monoclinic Ni$_2$O$_5$S (C2/m) | r2SCAN+U | ρ: 3.93 g/cc | ΔE vs. competing phases: 68 meV atom⁻¹
TeSeO4 (Ima2) | r2SCAN | modulus of rigidity: 22 GPa | Young modulus: 56 GPa
tetragonal B$_4$O$_{14}$SeSr$_5$ (P4/mnc) | diffusion Monte Carlo on cohesion (with LDA's fixed nodes) | cohesive energy E$_{coh}$ from diffusion quantum Monte Carlo: 5.75 eV atom⁻¹
tetragonal BeMg$_2$N$_2$ (I4/mmm) | r2SCAN | average volume per atom: 11 Å3/atom
orthorhombic CsFeNa$_2$O$_3$ (Cmcm) | r2SCAN+U | ρ: 4.22 g/cc | ΔE vs. competing phases: 13 meV atom⁻¹
rhombohedral B$_2$Fe$_7$Sc$_3$ (01-15) (R-3m) | r2SCAN | surface energy γ: 2.3 J/m^2
triclinic Hf$_2$MoO$_6$ (P-1) | r2SCAN+U | enthalpy of formation: -3.2 eV atom⁻¹
wurtzite-derived magnesium germanium nitride | r2SCAN+rVV10, at 300 K with vibrations | vibrationally corrected r²SCAN volume at 300 K: 11.78 Å3/atom
tetragonal Cd$_2$O$_4$Ti (P4$_3$22) | r2SCAN | ρ: 6.13 g/cc | ΔE vs. competing phases: 32 meV atom⁻¹ | E$_{coh}$: 4.74 eV atom⁻¹
tetragonal In$_5$Mg$_3$ (I4/mmm) | r2SCAN | computed electronic band gap: 0.0 eV
monoclinic CdCuGaS$_3$ (Cc) | HSE06+D3 | computed lowest direct bandgap: 1.86 eV | computed E$_g$ (with SOC): 1.86 eV | ρ: 4.71 g/cc | ΔE vs. competing phases: 22 meV atom⁻¹
Ti2Ge (P-62m) | r2SCAN | bulk elastic modulus: 141 GPa
orthorhombic InMg$_2$N$_4$P (Pmn2$_1$) | r2SCAN | modulus of rigidity: 84 GPa | Young modulus: 213 GPa
trigonal CGaTiV (P-3m1) | r2SCAN, at 300 K with vibrations | vibrationally corrected r²SCAN volume at 300 K: 12.80 Å3/atom
monoclinic Cr$_3$KO$_8$ (C2/m) | HSE06 | Young's modulus E from the HSE06 hybrid functional: 50 GPa | shear modulus calculated with the HSE06 hybrid functional: 20 GPa | incompressibility: 32 GPa
rhombohedral Al$_7$Mg$_6$ (R-3m) | r2SCAN | net spin moment: 0.0 Bohr magnetons per atom